We ran r2SCAN+rVV10 on amorphous 50.9Ta2O5–34.3Nb2O5–14.8BaO (mol%) (remark: a learned potential made the glass) and found that its density is 6.220 g/cm³, its Young's modulus is 80.5 GPa, its mean coordination of the cations is 5.90, its mean bond length is 2.068 Å and its formation energy is -3.00 eV/atom.